*Al(CH₃)Cl₂ → *Al(CH₃)Cl + *Cl over Mo(321) was studied in RPBE//rev-vdW-DF2 (remark: this method puts whole depositions too far uphill), where its energy of reaction with all species adsorbed separately equals -0.68 eV. The reaction Si-O + HCl → Si-Cl + H-O of one molecule with one Si-O bond in amorphous SiO2 with one OH group to six Si (modelled as Si36O75H6) (at one 1.59 Å bond picked as typical, with the attacked Si bonded to 4 O, and the leaving O to 2 Si at an angle of 172° to the bond) was studied in r2SCAN+rVV10 (remark: this method missed its lab check on reaction energies; the glass is a bond-switching model; the attacked bond doesn't fully break), where its energy change on reaction, starting from the free gas and the gas-free glass (negative when favoured) equals 1.07 eV. Within PBE0-D3(BJ) on r2SCAN+rVV10 geometries, the reaction Mg-O + H2O → Mg-OH + H-O of one molecule with one Mg-O bond in amorphous MgAl2O4 (at one 2.27 Å bond picked for a low transition state, with the attacked Mg bonded to 5 O, and the leaving O to 2 Al and 2 Mg at angles of 86°, 89° and 127° to the bond) (remark: the same calculation in r2SCAN+rVV10 missed its lab check on reaction energies; a learned potential made the glass; other bonds change too; the search is unsure in glasses with a metal) is found to have an energy change on reaction, starting from the free gas and the gas-free glass (negative when favoured) of -0.36 eV. *CH₃CH → *CH₂CH + *H over Cu(111) was studied in rev-vdW-DF2 (remark: not checked against measurements), where its energy of reaction with all species adsorbed separately equals 0.13 eV. the reaction MoCl* + H* → Mo* + HCl* on Mo/Si-terminated tetragonal MoSi2(110) was studied in rev-vdW-DF2 (remark: this method puts whole depositions too far uphill), where its energy of reaction with all species adsorbed separately equals 1.85 eV. the reaction Rh(Me-amd)(CO)2* → Rh(CH3NC(CH2)NCH3)(CO)2* + H* on Si-terminated MnP-type RhSi(011) (axes b < a < c) (Me-amd: N,N'-dimethylacetamidinate) was studied in r2SCAN+rVV10//rev-vdW-DF2 (remark: this method puts whole depositions too far uphill), where its energy of reaction with all species adsorbed separately equals 0.10 eV. Within r2SCAN+rVV10//rev-vdW-DF2, the dissociation of adsorbed SiH₂F₂ into adsorbed SiH₂F and adsorbed F on the Si-terminated (021) surface of C49-TiSi₂ (indexed with a < c < b) (remark: not checked against measurements) is found to have an energy of reaction with all species adsorbed separately of -0.74 eV. The reaction Ru(chd)(CO)3 → C9H7O3Ru* + H* (by C-H scission; Ru(chd)(CO)3 = tricarbonyl(1,3-cyclohexadiene)ruthenium) on pristine Ru(0001) (lateral cell area: 1.01 nm²) was studied in r2SCAN+rVV10 (remark: not checked against measurements), where its reaction energy with the products still adsorbed, referenced to the separated reactants equals -3.67 eV. The reaction [C5H9O2]* + Hf(NMe2)4 → NMe2* + [C5H9O2]Hf(NMe2)3* (Hf(NMe2)4 = tetrakis(dimethylamido)hafnium) at a full inhibitor layer of pivalic acid (bound by tBuCOOH + OH* → C5H9O2* + H2O; 3.3 per nm²), less one molecule per cell, on amorphous HfO₂ with 6.7 OH/nm² (lateral cell area: 1.19 nm²) was studied in HSE06-D3(BJ)//r2SCAN+rVV10 (remark: not checked against measurements; in the adsorbed product the ligand only bridges to the surface; one patch of a glass that a learned potential made), where its reaction energy with the products still adsorbed, referenced to the separated reactants equals -0.56 eV. The etch step *Al + *OH + HF(g) + NH3(g) → *Al-F + H2O(g) + NH3(g) (HF turning OH into H2O, with NH3 as the proton's relay) on amorphous Al₂O₃ with an OH coverage of 7.2 nm⁻² (lateral cell area of 1.11 nm²) was studied in HSE06-D3(BJ)//r2SCAN+rVV10 (remark: not checked against measurements; one patch of a glass that a learned potential made; other bonds change too; the surface is metastable, as it has a lower form), where its ΔE_rxn (separated reactants → separated products, most favourable site found) equals -0.69 eV. The reaction AcOH → OAc* + H* (by O-H scission; AcOH = acetic acid) on amorphous TiO2 with 4.1 OH per nm² (1.46 nm² cell) was studied in rev-vdW-DF2//r2SCAN+rVV10 (remark: not checked against measurements; one patch of a glass that a learned potential made), where its reaction energy with the products still adsorbed, referenced to the separated reactants equals -1.04 eV. The reaction [C4H10O3P]H* + MoO2Cl2 → [C4H10O3P]MoO2Cl* + HCl at a full inhibitor layer of butylphosphonic acid (bound by BuPO3H2 + OH* → PC4H10O3* + H2O; 4.5 per nm²) on hydroxylated ZrO₂(-111) in the monoclinic phase, with 4.5 bridging OH/nm² (lateral cell area: 1.33 nm²) was studied in r2SCAN+rVV10 (remark: not checked against measurements; a chelated product may be lower; the reference layer relaxed to a lower form), where its reaction energy with the products still adsorbed, referenced to the separated reactants equals -0.31 eV. *CH₄ → *CH₃ + *H over Co(0001) was studied in optB88-vdW//rev-vdW-DF2 (remark: not checked against measurements), where its energy of reaction with all species adsorbed separately equals -0.06 eV. Within RPBE//r2SCAN+rVV10, the reaction AsH2C(CH3)3(g) → AsHC(CH3)3* + H* (dissociative adsorption; AsHC(CH3)3 goes to the Si atom and H to the Ge atom) at neighbouring atoms of two dimers in one row (bare Si and bare Ge) on clean Si(001)-2×1 (2.36 nm² cell) (remark: not checked against measurements; a state with two lone dangling bonds may have a lower, spin-polarized form) is found to have an energy of reaction, from isolated reactants to product of -0.76 eV. The reaction Ru(dmbd)(CO)2* + H2 → Ru(dmbd)(CO)2(H2) (which leaves the surface) on β-Si3N4(0001) with 6.0 OH and 6.0 NH per nm², carrying the product of Ru(dmbd)(CO)3 → Ru(dmbd)(CO)2* + CO (lateral cell area: 1.50 nm²) was studied in optB88-vdW//r2SCAN+rVV10 (remark: not checked against measurements; the slab has a lower form), where its reaction energy with the products still adsorbed, referenced to the separated reactants equals -0.11 eV, its energy of the separated products relative to the separated reactants equals 0.55 eV and its energy required to desorb the gaseous product equals 0.66 eV. *(CH₃)₃CNH₂ → *CH₃C(CH₂)(CH₃)NH₂ + *H over Ir(111) was studied in r2SCAN+rVV10//rev-vdW-DF2 (remark: not checked against measurements), where its energy of reaction with all species adsorbed separately equals -0.35 eV. the Ru(CO)₃* ⟶ Ru(CO)₂* + CO* dissociation on the mixed Ru/Si-terminated (110) facet of RuSi (CsCl type) was studied in optB88-vdW//rev-vdW-DF2 (remark: this method puts whole depositions too far uphill), where its energy of reaction with all species adsorbed separately equals -0.19 eV. the reaction CH3CH2CH2CH3* → CH3CH2CH2CH2* + H* on Rh(111) was studied in r2SCAN+rVV10//rev-vdW-DF2 (remark: not checked against measurements; the slab's lower magnetic state isn't used), where its energy of reaction with all species adsorbed separately equals -0.04 eV. the reaction CH3NH* → CH2NH* + H* on Al-terminated Al3Ti(110) was studied in rev-vdW-DF2 (remark: not checked against measurements), where its energy of reaction with all species adsorbed separately equals 0.82 eV. Within optB88-vdW//rev-vdW-DF2, CH₃N(CH₂)CH₃* + O* → CH₃N(CH)CH₃* + OH* on W(110) (remark: not checked against measurements) is found to have an energy of reaction with all species adsorbed separately of 0.84 eV. Within RPBE//rev-vdW-DF2, the surface reaction SiHCl₃(a) → SiCl₃(a) + H(a) on the Si termination of HfSi(210) (unit cell axes b < c < a) (remark: not checked against measurements) is found to have an energy of reaction with all species adsorbed separately of -0.37 eV. the reaction H2* + Br* → HBr* + H* on Si-terminated tetragonal WSi2(112) was studied in optB88-vdW//rev-vdW-DF2 (remark: not checked against measurements), where its energy of reaction with all species adsorbed separately equals 0.82 eV. Within r2SCAN+rVV10//rev-vdW-DF2, the reaction Ta(CH3C(CH2)(CH3)N)* → Ta* + CH3C(CH2)(CH3)N* on N-terminated ε-TaN(10-11) (remark: this method puts whole depositions too far uphill) is found to have an energy of reaction with all species adsorbed separately of 0.86 eV. Within r2SCAN+rVV10//rev-vdW-DF2, TaF₄(ads) → TaF₃(ads) + F(ads) on Si-terminated TaSi₂(10-12) (remark: this method puts whole depositions too far uphill) is found to have an energy of reaction with all species adsorbed separately of 0.28 eV.